Crystal & Symmetry & Method & Result \\
\hline
CoSc2 & #140 & r²SCAN & average spin moment m_s per Co site including the moments it induces 1.57 μB \\
VCo2Si & #123 & r²SCAN & N_3d(E_F) of Co in states/(eV·Co atom) 0.45; N_3d(E_F) of V in states/(eV·V atom) 0.78; N_3p(E_F) of Si in states/(eV·Si atom) 0.041 \\
MgRh3S6O24 & #146 & r²SCAN & formation energy per atom -1.4 eV/atom \\
Ag3(AsO4)2 & P1 & r2SCAN shifted to the HSE06 gap & refractive index n (λ → ∞) 2.45; electronic dielectric constant 6.02; RI at 589 nm 2.91; birefringence in the long-wavelength limit 0.645; 589 nm birefringence 0.431; direct absorption edge (α = 1 μm⁻¹) 1.83 eV \\